TaW₂N₃ in No. 187 by DFT-PBEsol → computed electronic band gap 0.00 eV